Calculations on a W(Hf) center in ferroelectric orthorhombic HfO2 (charge -3, spin 1/2, about C1 symmetry, nucleus: Hf with 8 O at 2.03 to 2.86 Å, 3.7 Å from the atom with the most spin) with hybrid DFT (HSE06) (remark: hardly checked against measurements for such a metal; the electron may be partly the host's own; the isotropic part lacks core polarization) yield an isotropic component of the ¹⁷⁷Hf hyperfine tensor of 16.8 MHz and a ¹⁷⁷Hf anisotropic hyperfine parameter b (A∥ = a + 2b) of 0.70 MHz.